Calculated properties

Within r2SCAN, NiCuSb₂ [P3̄m1] is found to have an intermediate-to-maximum principal plasma frequency ratio of 1, a solar absorption efficiency of a flat surface of 31 %, a light transmittance τv of a layer of thickness 200 nm under daylight illumination of 0.00 %, a negative of the ratio of the real to the imaginary part of the permittivity at 555 nm of 0.69, an optical reflectivity at a wavelength of 555 nm of 66 % and a difference in %R between polarizations (λ = 555 nm) of 1 points.